[r2SCAN] Pb2Sc4Ta3N6 (space group R3m): computed band-gap energy = 0.00 eV
[HSE06] Ru4SiSnTi2 (space group P4/mmm, No. 123): computed band-gap energy = 0.72 eV
[HSE06] F6Li2Nb (space group P-31m, No. 162): computed band-gap energy = 2.12 eV
[r2SCANh] Mg16N24Sb7Tc (space group Pm, No. 6), no spin: computed band-gap energy = 1.09 eV